Simulation summary

rhodarsenide (Rh₂As) (compare: structure) was studied in DFT-PBEsol, where its V_0 (PBEsol) equals 14.04 A^3/atom and its PBEsol formation energy equals -0.402 eV atom⁻¹. KMnF4 (P21/c) was studied in DFT-PBEsol, where its net spin moment equals 0.67 Bohr magnetons per atom. the Li-Zn-Pb compound Li₁₀Zn₇Pb₃ (C2) was studied in DFT-r2SCAN, where its formation enthalpy equals -0.27 eV atom⁻¹. AgC (silver carbide) (P6̄m2) was studied in a fit to the RPA's screening (on r2SCAN's bands), where its inverse screening length equals 1.28 Å⁻¹. Within DFT-PBE, the Ta-Re-Ni-Os compound Ta₄ReNi₄Os (P4/mmm) is found to have a V/N of 14.5 A^3/atom. Within DFT-r2SCAN, the V-Mo-Re compound VMoRe₂ (Fm3̄m) is found to have a net spin moment of 0.07 Bohr magnetons per atom. Within DFT-r2SCAN, AuSn₂P₂ (gold tin phosphide) (R3̄m) is found to have a D_calc of 7.23 g/cm^3, a decomposition energy (negative if stable) of 71 meV/atom, a cohesive energy per atom of 3.37 eV atom⁻¹ and a D(E_F) of 0.33 per eV per atom. CsPb₂InO₆ (cesium lead indium oxide) (C2/m) was studied in r2SCAN+rVV10, where its formation enthalpy equals -1.36 eV atom⁻¹. Within r2SCAN+U, RbNiF4 (Pmma) is found to have a formation enthalpy of -2.34 eV atom⁻¹. CuSi₂P₃ (Cmc2₁) was studied in HSE06 with spin-orbit coupling, where its decrease in the HSE06 bandgap on including SOC equals 0.00 eV. RbKSnI6 (I-4) was studied in r2SCAN+rVV10, where its D_calc equals 4.49 g/cm^3 and its cohesive energy per atom equals 2.52 eV atom⁻¹. Within DFT-r2SCAN, the U-Co compound UCo (I2₁3) is found to have a compression modulus of 211 GPa.